zinc-blende SiC, molybdenum on the silicon site ($\mathrm{Mo_{Si}}$), charge +2, defect conc. 1E20 cm-3, w/o free-carrier scattering
functional: HSE06 (partly with r2SCAN force constants) + T-matrix and Boltzmann transport
remark: the same calculation in r2SCAN missed its lab check on dopants that give free carriers; may not be converged in the phonon mesh; from a small supercell, whose images affect the defect strongly
lattice thermal conductivity at 300 K (with only the defect's mass change): 237 W/(m K)